[HISS] Al replacing Zn near the interface of an amorphous Al₂O₃ layer on amorphous InGaZn₄O₇, 6.9 Å into the amorphous InGaZn4O7 from interface 2, at a site bonded to 4 O, Fermi level at the VBM of amorphous InGaZn4O7, against fcc Al and hcp Zn (remark: one site in one model; a hybrid's energy for a metal is a doubtful reference; not checked against measurements): formation energy of the +1 charge state = -6.89 eV
[r2SCAN+rVV10//rev-vdW-DF2] CCHC adsorbed on Ir(211) with an O precoverage of 5.5 nm⁻², 1.09 nm² cell (remark: the same calculation in rev-vdW-DF2 missed its lab check on clean surfaces): formation energy referenced to gas-phase CH₄ and H₂ = 4.23 eV, shift in adsorption energy vs. the clean surface (positive if weaker) = 0.80 eV
[HISS] La on Si's site near the interface of SiO2 on Si3N4, 1.8 Å into the amorphous SiO2 from interface 2, at a site bonded to 1 N + 3 O, Fermi level at the VBM of amorphous Si3N4, against double hcp La and Si (remark: one site in one model; a hybrid's energy for a metal is a doubtful reference; not checked against measurements): formation energy of the 0 charge state = 1.57 eV, formation energy of the -1 charge state = 2.44 eV
[RPBE//rev-vdW-DF2] SiClF2 adsorbed on Si/Ti-terminated Ti5Si3(0001) (remark: the same calculation in rev-vdW-DF2 missed its lab check; the program warned about an electronic state): energy of formation from HF(g), SiH₄(g), HCl(g) and H₂(g) = -4.13 eV
[r2SCAN+rVV10//rev-vdW-DF2] Al(N(CH₃)₂)2 adsorbed on a (100)-oriented, aluminum-terminated NiAl substrate (remark: the same calculation in rev-vdW-DF2 missed its lab check): E_f (vs. Al(s), CH₄(g), NH₃(g), H₂(g)) = 1.15 eV
[HISS] O vacancy filled by one H in amorphous In₂O₃ (150-atom simulation cells), mean over sites, Fermi level at the conduction band minimum, against ½O2 and ½H2 (remark: a learned potential made the glass; not checked against measurements; some of its traps are shallow in r2SCAN, and may ionise in a larger cell): energy required to form the defect in charge state -1 = 5.04 eV
[DFT-r2SCAN] amorphous Ga₂O₃ with one added water molecule (intact or forming two hydroxyl groups), at a site beside a void where it rests at charge 0 as two hydroxyls, with O bonded to Ga at 1.89 Å, Ga at 2.10 Å, and O bonded to Ga at 1.87 Å, Ga at 1.90 Å, Fermi level at the conduction band minimum, against water vapour (remark: a learned potential made the glass; not checked against measurements, and a related check on crystals missed; without dispersion; one site in one model; includes a lasting rearrangement of the glass): energy required to form the defect in charge state 0 = -0.98 eV
[DFT-HSE06] chlorine interstitial defect in amorphous In-Ga-Zn oxide of metal composition In:Ga:Zn = 5:1:6, at a site where it rests at charge -1 as a chloride ion, with Cl bonded to Zn at 2.45 Å, Zn at 2.53 Å, In at 2.63 Å, In at 2.75 Å, Fermi level at the conduction band minimum, against ½Cl2 (remark: a learned potential made the glass; not checked against measurements; one site in one model): energy required to form the defect in charge state -1 = -0.06 eV
[optB88-vdW//rev-vdW-DF2] SiHI₂* on Ni/Si-terminated NiSi(111) with 1.9 EtCp/nm², 1.54 nm² cell (remark: the same calculation in rev-vdW-DF2 missed its lab check on clean surfaces): formation energy taking HI(g), SiH₄(g) and H₂(g) as reference states = -3.01 eV
[DFT-HSE06] H interstitial near the interfaces of HfO₂ on SiO₂ on Si(001), 1.3 Å into the amorphous HfO2 from interface 3, the second interface of SiO2 with HfO2, bonded to 1 O at charge +1, bonded to 2 Hf at charge -1, Fermi level at the VBM of Si, against H2 molecules (remark: one site in one model; includes a wider rearrangement of the stack; not converged with the cell's size; not checked against measurements): formation energy of the -1 charge state = 0.50 eV
[RPBE//rev-vdW-DF2] SiCl2OCH3 adsorbed on Si-terminated ZrSi2(021) (axes c < a < b) (remark: the same calculation in rev-vdW-DF2 missed its lab check): ΔEf (references: CH₄(g), H₂O(g), SiH₄(g), HCl(g), H₂(g)) = -1.31 eV
[HISS] interstitial H near the interface of SiO2 on Ge(001), 7.2 Å into the Ge from interface 2, bonded to 2 Ge at charge +1, bonded to 1 Ge at charge -1, Fermi level at the VBM of Ge, against H2 molecules (remark: one site in one model; not checked against measurements): formation energy of the +1 charge state = 1.10 eV, formation energy of the 0 charge state = 1.74 eV, formation energy of the -1 charge state = 2.28 eV
[HSE06 (relaxed in HSE06)] F interstitial in amorphous Ga-Zn-O (Ga:Zn = 5:1), mean over sites, Fermi level at the conduction band minimum, against ½F2 (remark: a learned potential made the glass; not checked against measurements): energy required to form the defect in charge state -1 = -3.64 eV
[r2SCAN+rVV10//rev-vdW-DF2] CH2CHCH(CH2)O adsorbed on Rh(100) (remark: the same calculation in rev-vdW-DF2 missed its lab check): formation energy taking CH₄(g), H₂O(g) and H₂(g) as reference states = 3.23 eV
[r2SCAN+rVV10//rev-vdW-DF2] SiH₃SiHSiH₃ on Si-terminated TaSi₂(10-12) with 6.5 I atoms per nm² preadsorbed, 1.53 nm² cell (remark: the same calculation in rev-vdW-DF2 missed its lab check on clean surfaces; the surface itself rearranges; the layer rearranges into a higher form than its reference, and a lower one may exist; an adsorbate has partly split; the search may have missed a lower arrangement of the layer): formation energy referenced to gas-phase SiH₄ and H₂ = 0.59 eV
[rev-vdW-DF2] AlH2(N(CH3)3) adsorbed on Al/Cu-terminated η2-CuAl(001) (axes b < c < a) (remark: this method missed its lab check): E_f (vs. Al(s), CH₄(g), NH₃(g), H₂(g)) = 0.90 eV